Computed values

At the DFT (r2SCAN) level, BN (space group Fm-3m) shows a shear elastic modulus of 326 GPa and a modulus of elasticity of 768 GPa. As measured, BN (cubic, F-43m) has a shear modulus of 405 GPa (polycrystal, 298 K). As measured, BN (hexagonal, P63/mmc) has a Young's modulus of 84 GPa (ceramic).

At the DFT (r2SCAN) level, Zr3S4 (space group Cmmm) shows a shear elastic modulus of 52 GPa and a modulus of elasticity of 133 GPa.

According to DFT (r2SCAN), Cu3TiSe4 (space group P-43m) has a shear elastic modulus of 15 GPa and a modulus of elasticity of 39 GPa.

At the r2SCAN+rVV10 level, Cd3Te2S (space group Imm2) shows a shear elastic modulus of 14 GPa and a modulus of elasticity of 39 GPa.

According to DFT (r2SCAN), Mn3CuAl4 (space group Pmmm) has a shear elastic modulus of 74 GPa and a modulus of elasticity of 179 GPa.

At the DFT (r2SCAN) level, ordered Ba0.5Sr0.5Al2O4 (space group Imm2) shows a shear elastic modulus of 53 GPa and a modulus of elasticity of 133 GPa.

According to DFT (PBEsol), TiSnSb (space group Fddd) has a shear elastic modulus of 57 GPa and a modulus of elasticity of 143 GPa.

At the DFT (r2SCAN) level, Sr3ZnTa2O9 (space group P-3m1) shows a shear elastic modulus of 71 GPa and a modulus of elasticity of 187 GPa.